Simulation summary

| Crystal | System | Method | Remark | Reaction energy of the ligand's uptake [eV] |
|---|---|---|---|---|
| F-covered amorphous HfO₂ (6.7 F atoms/nm²) | reaction HfH* + F* + SiH4(g) → HfH2* + SiH3F(g) at a top Hf atom (originally bonded to 5 F and 1 O), surface area of 1.19 nm² per cell | HSE06-D3(BJ)//r2SCAN+rVV10 | not checked against measurements; one patch of a glass that a learned potential made; the surface is metastable, as it has a lower form | 0.84 |